Formula & Case & Functional & Remark & Result \\
\hline
adsorbed N(CH$_3$)$_2$ on Mo(110) & - & r2SCAN+rVV10//rev-vdW-DF2 & the same calculation in rev-vdW-DF2 missed its lab check & formation energy w.r.t. CH$_4$(g) + NH$_3$(g) + H$_2$(g) 0.66 eV \\
CNC(CH3)NC adsorbed on Ru(10-15) & - & RPBE//rev-vdW-DF2 & the same calculation in rev-vdW-DF2 missed its lab check & formation energy w.r.t. CH$_4$(g) + NH$_3$(g) + H$_2$(g) 6.20 eV \\
oxygen vacancy in amorphous InGaZnO$_4$ (cooling rate 270 K/ps) & averaged over 4 sites, each O site surrounded by 2 In + 1 Ga, Fermi level at the conduction band minimum, referenced to ½O$_2$ & DFT-HSE06 & a learned potential made the glass; not checked against measurements; some of its traps are shallow in r2SCAN, and may ionise in a larger cell & formation energy in charge state 0 3.12 eV \\
cyclo[CCH2CH2CHCHCH2CH2CH] adsorbed on Ir(211) & - & rev-vdW-DF2 & this method missed its lab check & reaction energy of formation from gaseous CH$_4$ and gaseous H$_2$ 5.27 eV \\